DFT results

We ran hybrid DFT (HSE06) on RbNa2MnO4 (space group No. 82) (with the lattice vectors of RbNa2ReO4) and found that its average electron effective mass is 1.86 m_e.
We ran hybrid DFT (HSE06) on chalcopyrite ZnSiP2 (space group I-42d) (-1.6% biaxial strain in the (110) plane) and found that its average electron effective mass is 0.33 m_e. In the lab, unstrained ZnSiP2 (I-42d) shows an electron mass of 0.11 m_e (300 K, Hall effect).
When alpha-CuGaO2 is calculated with PBEsol+D3, the average electron effective mass is 0.44 m_e.
When ordered In0.5Ga0.5Se (space group No. 156) is calculated with rev-vdW-DF2 (remark: doubtful: the gap is so narrow that the bands may be inverted), the average electron effective mass is 0.06 m_e.
We ran r2SCAN+D3(BJ) on In2GaSe2S (space group No. 156) (sheared by +1.2% between the [1-100] and [0001] axes) and found that its average electron effective mass is 0.14 m_e.
We ran hybrid DFT (HSE06) on Cs3PoF (space group No. 221) and found that its average electron effective mass is 0.22 m_e.
We ran DFT (LDA) on C4H5N3S (space group P-1) and found that its average electron effective mass is 1.83 m_e.
We ran DFT (r2SCAN) on BaRhO6Cl (space group No. 149) (remark: doubtful: two programs disagree under PBEsol) and found that its average electron effective mass is 1.78 m_e.
When PbCd2SeTe2 (space group No. 156) (at 1 gigapascals) is calculated with DFT (LDA) (remark: doubtful: the result may owe much to the strain of another method's geometry), the average electron effective mass is 0.16 m_e.
We ran HSE06+D3(BJ) on C5H10F6N2O4Se2 (space group No. 14) (remark: doubtful) and found that its average electron effective mass is 7.02 m_e.
We ran rev-vdW-DF2 on α-GeSe (space group Pnma) (-0.75% uniaxial strain along [010]) and found that its average electron effective mass is 0.23 m_e.
When Ag2MnSiSSe3 (space group Cm) is calculated with DFT-PBEsol, the average electron effective mass is 0.78 m_e.
We ran hybrid DFT (HSE06) on MgHg2Zn3Te6 (space group P3m1) (-1.2% biaxial strain in the (10-10) plane) and found that its average electron effective mass is 0.09 m_e.
When LuSbO4 (space group I41/a) is calculated with r2SCAN+D3(BJ), the average electron effective mass is 0.37 m_e.
We ran DFT-PBEsol on Sr6SbP5 (space group No. 157) (with the lattice vectors of Ca6SbP5) (remark: doubtful: the gap is so narrow that the bands may be inverted) and found that its average electron effective mass is 0.29 m_e.
When Li2InBiCl6 (space group R-3) is calculated with DFT (r2SCAN), the average electron effective mass is 0.83 m_e.
We ran DFT-PBEsol on Tl2TaSBr5 (space group I4mm) and found that its average electron effective mass is 0.89 m_e.
When C10H6Tl2F4N4 (space group No. 12) (at 3 gigapascals) is calculated with PBEsol+D3(BJ), the average electron effective mass is 1.52 m_e.
We ran MS-B86bl on MgHgZnTe3 (space group No. 44) (sheared by +1.8% between the [010] and [001] axes) and found that its average electron effective mass is 0.08 m_e.
When K2Li4UO6 (space group No. 164) is calculated with DFT (r2SCAN) (remark: doubtful), the average electron effective mass is 6.61 m_e.
When ZnAl2Se2S2 (space group No. 81) is calculated with DFT-PBEsol, the average electron effective mass is 0.27 m_e.
When C10H8N6 (space group No. 4) (at 0.5 gigapascals) is calculated with r2SCAN+D3(BJ) (remark: doubtful), the average electron effective mass is 5.17 m_e.
When Sr3Ga2O6 (space group No. 139) is calculated with DFT-PBEsol, the average electron effective mass is 0.34 m_e.
We ran DFT-PBEsol on Mg2Cd4Se5S (space group No. 1) and found that its average electron effective mass is 0.11 m_e.